Calculated properties

compound & symmetry & theory & V/N [A^3/atom] \\
\hline
GeC & Cm & DFT-PBE & 12.3 \\